{"compound": "LaPd2Ga", "space_group": "R-3m", "method": "r2SCAN+SOC", "density of states within about 0.2 eV of the Fermi level [states/eV per atom]": 0.518, "mean Fermi velocity [10⁵ m/s]": 5.394}
{"compound": "Ta2Mo3", "space_group": "R-3m", "system": "(0001) surface, 9.3 Å film", "method": "HSE12s", "remark": "doubtful: it includes the strain energy of another functional's geometry", "surface energy [J/m2]": 3.94}
{"compound": "Ga6P5As", "space_group": "P-4m2", "method": "LDA", "calculated widest gap near the Fermi level [eV]": 1.365, "calculated gap between filled and empty levels [eV]": 1.365}
{"compound": "(110) HgCu2GeS2Te2 surface", "space_group": "Fmm2", "system": "8.7 Å slab", "method": "HSE06", "remark": "doubtful: it includes the strain energy of another functional's geometry", "surface energy [J/m2]": 0.48}
{"compound": "8H-silicon carbide", "space_group": "P63mc", "system": "Cd(Si) (site 3 of 4), 3.12% Cd doping", "method": "HSE03", "calculated widest gap near the Fermi level [eV]": 0.926, "calculated gap between filled and empty levels [eV]": 0.000, "lab value": "undoped SiC (8H, P63mc): band gap = 2.86 eV (indirect, exciton gap)"}
{"compound": "La2AgGa2", "space_group": "P4/mbm", "method": "PET-OMAD-S (machine-learned potential)", "elastic constant C44 [GPa]": 40.36, "Poisson's ratio (Hill average)": 0.324, "longitudinal speed of sound in a polycrystal [km/s]": 3.655, "transverse speed of sound in a polycrystal [km/s]": 1.867, "elastic Debye temperature [K]": 217.0}
{"compound": "(010) MgCa5S6 surface", "space_group": "C2/m", "system": "11.8 Å slab", "method": "LDA", "electron affinity [eV]": 2.40}
{"compound": "(110) TbPo surface", "space_group": "Fm-3m", "system": "9.0 Å slab", "method": "PBEsol", "calculated band gap [eV]": 0.00}
{"compound": "Ca3Mg4", "space_group": "P63/m", "system": "neutral Ca vacancy, 28-atom cell, Mg-rich", "method": "MS0", "remark": "doubtful: it includes the strain energy of another functional's geometry", "defect formation energy [eV]": 0.72}
{"compound": "(10-10) lithium hexafluorozirconate surface", "space_group": "P-31m", "system": "12.9 Å slab", "method": "HSE06", "surface energy [J/m2]": 0.26}
{"compound": "GaSc3O", "space_group": "Pm-3m", "system": "neutral V(O), pure-element reservoirs, 40-atom supercell", "method": "r2SCAN", "defect formation energy [eV]": 7.02}
{"compound": "orthorhombic bismuth metasilicate", "space_group": "Cmc21", "method": "r2SCAN", "remark": "doubtful", "mean electron mass [m_e]": 0.46}
{"compound": "GaMnGe", "space_group": "P4/nmm", "system": "In(Mn), site fraction 1/8", "method": "PBEsol+DMFT", "largest lasting moment of a d shell in the paramagnet [μB]": 2.723, "largest instantaneous moment of a d shell [μB]": 3.098}
{"compound": "ScNi7", "space_group": "P-6m2", "system": "Pd substituting for Ni (site 3 of 3), 1 in 21", "method": "HSE06", "remark": "doubtful: the run may have ended in a false, metastable or unconverged electronic or spin state", "density of states within about 0.4 eV of the Fermi level [states/eV per atom]": 0.285, "spin polarisation near the Fermi level [%]": -26.28, "net spin moment of the cell [μB]": 12.75, "largest spin moment on one atom [μB]": 1.018}
{"compound": "CuNi4Pt5", "space_group": "P4/mmm", "method": "HSE06", "remark": "doubtful: it includes the strain energy of another functional's geometry", "energy of formation [eV/atom]": -0.32}
{"compound": "Rb2PtAs2", "space_group": "Cmcm", "method": "HSE06", "calculated band gap [eV]": 1.32}
{"compound": "Ba6PtAs2", "space_group": "C2/m", "system": "(010) surface, 9.2 Å film", "method": "HSE06", "remark": "doubtful: it includes the strain energy of another functional's geometry", "surface energy [J/m2]": 0.45}
{"compound": "NiPdFe", "space_group": "P-6m2", "method": "HSE06", "net moment [μB/atom]": 1.52}
{"compound": "TaAl6", "space_group": "I4/mmm", "system": "(001) surface, 14.3 Å film", "method": "MS-B86bl", "remark": "doubtful: it includes the strain energy of another functional's geometry", "surface energy [J/m2]": 1.16}
{"compound": "Al4CuNi2Ir", "space_group": "Pmm2", "system": "neutral V(Ir) (next to 8 Al, 3 Cu and 3 Ir), pure-element reservoirs, 32-atom supercell", "method": "PBEsol", "defect formation energy [eV]": 1.57}
{"compound": "ScIn4N5", "system": "(100) film, about 7 Å thick ({310} on the underlying cubic axes)", "method": "LDA", "work function [eV]": 4.58}
{"compound": "(100) In5AsSb4 surface", "space_group": "I-4", "system": "5.1 Å slab", "method": "r2SCAN", "electron affinity [eV]": 4.26}
{"compound": "(110) Zn2ZrY surface", "space_group": "P4/mmm", "system": "7.2 Å slab", "method": "r2SCAN+SOC", "density of states within about 0.2 eV of the Fermi level [states/eV per atom]": 1.059}
{"compound": "BaPt4Si4", "space_group": "I4/m", "method": "optB88-vdW", "remark": "doubtful: it includes the strain energy of another functional's geometry", "energy of formation [eV/atom]": -0.72}